aluminum antimonide in F-43m (-2.4% equibiaxial strain in (001)) was studied in PBE, where its E(ε) − E(0) equals 9.104 meV/atom and its mean in-plane stress (negative in compression) equals -2.046 GPa.
Within GFN1-xTB (tight binding), fcc copper (+1.6% equibiaxial strain in (001)) is found to have an E(ε) − E(0) of 0.447 meV/atom and a mean in-plane stress (negative in compression) of 0.505 GPa.
Within PET-OMat-S (machine-learned potential), RuWO5 in I4mm (+1.5% [100]/[001] shear strain) is found to have an E(ε) − E(0) of 0.253 meV/atom and a shear component of the stress tensor of 0.271 GPa.
Within SevenNet-0 (machine-learned potential), orthorhombic zinc silicon nitride (+4.5% [010]/[001] shear strain) is found to have an E(ε) − E(0) of 6.810 meV/atom and a shear component of the stress tensor of 4.572 GPa.
Within PET-OMAD-S (machine-learned potential), Cd2ZnSeTe2 in P3m1 (-0.8% equibiaxial strain in (10-10)) is found to have an E(ε) − E(0) of 0.858 meV/atom and a mean in-plane stress (negative in compression) of -0.570 GPa.
Sc2InN3 in P-3m1 (+3% equibiaxial strain in (0001)) was studied in PBE, where its E(ε) − E(0) equals 26.63 meV/atom and its mean in-plane stress (negative in compression) equals 11.70 GPa.
InGaAsSb in Cm (+1% biaxial strain in the (010) plane) was studied in PET-OMat-S (machine-learned potential), where its E(ε) − E(0) equals 1.653 meV/atom and its mean in-plane stress (negative in compression) equals 0.869 GPa.
W3Mo5N8 in P-3m1 (-2% equibiaxial strain in (0001)) was studied in PET-OMAD-S (machine-learned potential), where its E(ε) − E(0) equals 16.09 meV/atom and its mean in-plane stress (negative in compression) equals -13.54 GPa.
RuCo3Si4 in R3 (uniaxial strain ∥ [1-100]: -4.5%, transverse dimensions constant) was studied in PBEsol (remark: doubtful), where its E(ε) − E(0) equals 30.85 meV/atom.
MoWN2 in P3m1 (+0.5% equibiaxial strain in (10-10)) was studied in PET-OMAD-S (machine-learned potential), where its E(ε) − E(0) equals 1.066 meV/atom and its mean in-plane stress (negative in compression) equals 3.284 GPa.
Within PET-OMAD-S (machine-learned potential), Hf2TiMoN4 in R3m (+2.25% biaxial strain in the (11-20) plane) is found to have an E(ε) − E(0) of 12.56 meV/atom and a mean in-plane stress (negative in compression) of 8.501 GPa.
C54 titanium disilicide in Fddd (uniaxial strain ∥ [001]: -1%) was studied in PET-OMAD-S (machine-learned potential), where its E(ε) − E(0) equals 1.566 meV/atom and its uniaxial stress (tension positive) equals -3.715 GPa.